First-principles data

Within PBEsol, WO3 (Pbcn) (at 3 GPa) (remark: doubtful: two programs disagree under PBEsol) is found to have a computed energy gap of 1.46 eV. In the lab, WO3 (phase not stated) at ambient pressure shows a band gap of 2.8 eV (orthorhombic).

Within HSE03, As2 Cd1 In1 (P2/m) is found to have a computed energy gap of 0.00 eV.

Al3 Ir1 Ru4 Ti2 (P4mm) was studied in PBEsol, where its electron-phonon resistivity at 300 K equals 15.3 micro-ohm cm.

Within PET-OMat-S (machine-learned potential), Al1 Au1 Ca1 Li1 (Cmc2₁) is found to have an average volume per atom of 21.4 Å³/atom.

Within r2SCAN, Ge1 Si5 (P3m1) is found to have a mass per unit volume of 2.871 g/cm^3, a ⟨dNN⟩ of 2.362 Å and a mean Ge–neighbor distance (4 nearest neighbors) of 2.387 Å.

Ga3 In1 P3 Sb1 (R3m) (+1% biaxial strain in the (0001) plane) was studied in r2SCAN, where its a equals 4.096 Å, its length of lattice vector c equals 39.72 Å, its mass per unit volume equals 4.649 g/cm^3, its ⟨dNN⟩ equals 2.433 Å, its minimum first-shell distance around Sb equals 2.569 Å and its maximum distance from Sb to its first-shell neighbors equals 2.645 Å.

spinel Mg₂GeO₄ (+3% uniaxial strain along [001], other dimensions held) was studied in HISS, where its computed lowest direct band-gap energy E_dir equals 6.351 eV, its strain-induced change in total energy equals 8.154 meV per atom and its uniaxial stress (tension positive) equals 8.519 GPa. Experiment gives Mg2GeO4 (spinel, Fd-3m) an optical gap of 5.1 eV (film, spectroscopic ellipsometry).

Within PET-MAD-S 1.6 (machine-learned potential), Ag2 Na2 S4 Ti1 (C222) (remark: without LO-TO splitting) is found to have a highest-frequency Γ mode without LO–TO splitting of 406 cm-1.

Within r²SCAN+D3(BJ), Sn2Pt2S4TeSe3 (Cm) is found to have a heat of formation of -0.50 eV/atom.

K2 La1 O4 Y1 (P2/m) (+2.25% shear strain between [010] and [001]) was studied in DD-RSH-CAM, where its computed lowest direct band-gap energy E_dir equals 6.849 eV.

Within r2SCAN, Mg2MoO5 (Cmcm) is found to have a mass per unit volume of 3.938 g/cm^3, a ⟨dNN⟩ of 1.925 Å, an a of 3.826 Å, a lattice parameter b of 9.990 Å, a length of lattice vector c of 9.909 Å and a mean Mo-site bond distance (CN = 6) of 1.919 Å.

F3 Ni1 (Pm3̄m) was studied in PBEsol+U (remark: without LO-TO splitting), where its highest-frequency Γ mode without LO–TO splitting equals 564 cm-1.

Pb2TiSe2S2 (Fmm2) was studied in r2SCAN, where its average volume per atom equals 30.5 Å³/atom.

Ga5N4Sb (R3m) was studied in r²SCAN+SOC, where its average volume per atom equals 14.6 Å³/atom.

Ge4 Nb1 V4 (I4/m) was studied in r2SCAN, where its average volume per atom equals 15.3 Å³/atom.

Ba1 Ca2 La1 Ni1 (P4/mmm) was studied in r2SCAN, where its average volume per atom equals 37.3 Å³/atom.

Within PBEsol, In4NPAs2 (Amm2) (remark: without LO-TO splitting) is found to have a highest-frequency Γ mode without LO–TO splitting of 435 cm-1.

Within MACE-MPA-0 (machine-learned potential), Ba3 Te6 Ti2 (I4/mmm) is found to have a frequency of the lowest Γ-point optical mode (negative values denote imaginary frequencies) of 21.95 cm-1.

Within r2SCAN, Cu2 In1 (C2/c) (+2.4% biaxial strain in the (010) plane, other dimensions held) is found to have a computed energy gap of 0.00 eV.

Within PBEsol+D3(BJ), Al3 Ga1 (Cmmm) is found to have a heat of formation of 0.00 eV/atom.

Au1 Hf2 Pd1 (Fm3̄m) was studied in HSE12s, where its incompressibility equals 155 GPa.

MgCa2S3 (Immm) was studied in LDA, where its electron band mass equals 0.45 m0.

Within AM05, Bi3 Br1 O4 (P4/mmm) is found to have a computed energy gap of 0.99 eV.

Nb2VN3 (Amm2) was studied in PBEsol, where its heat of formation equals -1.28 eV/atom.